Formula; Space group; Functional; Worst-axis resistivity scaling figure of merit ρ_0 × λ [×10⁻¹⁶ Ω m²]
trigonal Au3Sn2; P-3m1; DFT (r2SCAN); 12.4